Calculated properties

Compound & Symmetry & System & Theory & Remark & Result & experiment \\
\hline
tetragonal InTe & I4/mcm & I substituting for Te, 1 in 16 & TM & doubtful: it includes the strain energy of another functional's geometry & substitution energy 0.26 eV & - \\
HCoOCl(11-20) surface & P63mc, No. 186 & 8.2 Å slab & DFT (PBEsol) & - & net magnetic moment 0.75 μB/atom & - \\
KBiSSe & R3m, No. 160 & neutral selenium vacancy defect, 28 atoms/cell & hybrid DFT (HSE06) & - & mean outward shift of the defect site's first shell of neighbours -0.040 Å; largest shift of a host atom 0.403 Å & - \\
HgZnO2 & R-3m & (10-10) surface, 4.6 Å film & SevenNet-0 (machine-learned potential) & - & surface energy 0.71 J/m2 & - \\
ordered Cd0.5Zn0.5S(110) surface & Pna21, No. 33 & 10.3 Å slab & HISS & doubtful: it includes the strain energy of another functional's geometry & surface energy 0.73 J/m2 & - \\
intermetallic TiNb4Mo5(110) surface & P4/mmm, No. 123 & 9.0 Å slab & HSEsol & - & work function 4.66 eV & - \\
ilmenite-type ZnTiO3 & R-3 & V substituting for Zn, 12.5% V & DFT (PBEsol) & - & net spin moment of the cell 3 μB; largest spin moment on one atom 1.814 μB & - \\
intermetallic InNiBi & F-43m, No. 216 & - & DFT (LDA) & without LO-TO splitting & highest zone-center phonon frequency 149 cm-1 & - \\
TiRh2 & - & (010) film, about 8 Å thick, with Ni for the outermost Rh & HISS & - & work function 4.02 eV & - \\
NiAs-type MgTe & P63/mmc & - & GAM & - & computed widest gap near the Fermi level 0.678 eV; computed gap between filled and empty levels 0.678 eV & MgTe (phase not stated): band gap = 3.5 eV (approximate) \\
ordered TaW1.5Mo1.5 & Pmm2, No. 25 & molybdenum-site titanium (next to 4 Mo, 2 Ta and 2 W), 1 in every 12 substituted & hybrid DFT (HSE06) & - & density of states within about 0.4 eV of the Fermi level 0.423 states/eV per atom & - \\
Hf3TaPt4Si4 (hafnium tantalum platinum silicide) & Pm, No. 6 & - & r²SCAN+SOC & - & density of states within about 0.4 eV of the Fermi level 0.363 states/eV per atom; energy of mixing from HfPtSi and TaPtSi in the Pnma structure 5.445 meV/atom & - \\
CsBr2F & P4/mmm, No. 123 & - & mTASK & - & mean electron effective mass 0.51 m_e & - \\
Au2Cu & Pnma & - & DFT (PBEsol) & - & computed band gap 0.00 eV & - \\
KCuH2 (potassium copper hydride) & C2/m, No. 12 & (110) facet, 16.6 Å slab & hybrid DFT (HSE06) & - & computed band gap 2.50 eV & - \\
β-Ca3N2 & - & - & hybrid DFT (HSE06) & - & formation energy -0.73 eV/atom & Ca3N2 (hexagonal): formation enthalpy = -432 kJ/mol \\